First-principles data

A15 Mo3Os (space group Pm-3n) | DFT (r2SCAN) | formation energy: 0.01 eV per atom
Cs2AgAuBr6 (space group I4/mmm, No. 139) | r²SCAN+rVV10, averaged at 300 K | mean hole mass: 0.34 mₑ
Zn4SbPI2 (space group P2_1, No. 4) | r²SCAN+rVV10 | density: 4.98 g/cm³ | energy above competing phases: 35 meV/atom | cohesive energy: 2.32 eV/atom
MgThO3 (space group Pnma, No. 62) | DFT (r2SCAN) | electronic permittivity: 4.26 | lowest optical vibration at Γ: 63 cm⁻¹ | highest vibration at Γ, with the longitudinal shift: 658 cm⁻¹ | mean frequency of the polar vibrations: 172 cm⁻¹
ordered Ge0.5Si0.5O2 (space group P-42_1m, No. 113) | r²SCAN, averaged at 300 K | mean hole mass: 3.63 mₑ
half-Heusler ThRhSb | DFT (r2SCAN) | density: 10.07 g/cm³ | energy above competing phases: -118 meV/atom | cohesive energy: 5.82 eV/atom
2H-LiTaSe2 (space group P63/mmc) | DFT (r2SCAN) | electronic permittivity: 11.96 | lowest optical vibration at Γ: 39 cm⁻¹ | highest vibration at Γ, with the longitudinal shift: 399 cm⁻¹
thiospinel copper cobalt sulfide | r²SCAN with the coupling to phonons | Sommerfeld coefficient γ in r2SCAN: 15.98 mJ/(mol K²)
Ta2NiH (space group C2/m, No. 12) | DFT (r2SCAN) | volume: 12.1 Å³ per atom
Tl2SeI2Br4 (space group I4/m, No. 87) | hybrid DFT (HSE06) | calculated band gap: 2.01 eV
CaCuO3 (space group Pm-3m, No. 221) | DFT (PBEsol) | formation energy: -1.37 eV per atom
LiAcSb2Se (space group P4/nmm) | r²SCAN+rVV10 | share of sunlight that a flat surface absorbs: 41 % | plasmonic quality −ε1/ε2 at 1064 nm: 2.09 | reflectance at 1064 nm: 66 % | transmittance of daylight through a film 10 nm thick: 66 % | contrast of the reflectance between polarisations at 1064 nm: 70 points